First-principles data

An In atom (with a share of the trapped electrons; neighbours O at 2.07, 2.19, 2.33 and 2.43 Å; nearest metal In at 2.92 Å; 2.65 Å from the defect) at interstitial H (charge -1; as a hydroxyl; nearest metals Zn at 2.4 Å, Ga at 2.6 Å, In at 2.6 Å, In at 2.9 Å and Zn at 3.2 Å) in glassy InGaZnO4 was studied in HSE06 ΔSCF on r2SCAN geometries (remark: not checked against measurements; a learned potential made the glass; it may ionize in a larger cell; metals trap two of the electrons, and in HSE06 such forms are almost never as stable as charge +1; includes a lasting rearrangement of the glass; without the cell's charged background, about 0.2 eV higher per unit of positive charge), where its In 3d core-level shift (CLS) from the mean In binding energy in the pristine film equals -0.68 eV.